Computed values

Compound & Case & Theory & Remark & Result \\
\hline
C_O with added H near the a-SiO$_{2}$/a-InGaZnO$_{4}$ interface & z = 1.2 Å into amorphous SiO$_{2}$, with z = 0 at interface 1 & r2SCAN meta-GGA & one site in one model; includes a wider rearrangement of the stack; an unsure charge correction; its depth differs with its charge; the passivant doesn't stay bonded at the defect; not checked against measurements & binding energy (positive if bound) relative to a free H atom (Fermi level at the VBM of amorphous InGaZnO4) 3.60 eV \\
ordinary Si-Si bond with an additional hydrogen atom close to the interface between SiO$_{2}$ and fully relaxed Si$_{0.5}$Ge$_{0.5}$(001) & distance from interface 2 into the Si$_{0.5}$Ge$_{0.5}$: 0.7 Å & HISS & one site in one model; not checked against measurements & binding energy (positive if bound) relative to a free H atom (charge 0 before and after) 1.22 eV; binding energy (positive if bound) relative to a free H atom (Fermi level at the VBM of Si0.5Ge0.5) 1.89 eV; binding energy (positive if bound) relative to a free H atom (Fermi level at mid-gap of Si0.5Ge0.5) 1.30 eV \\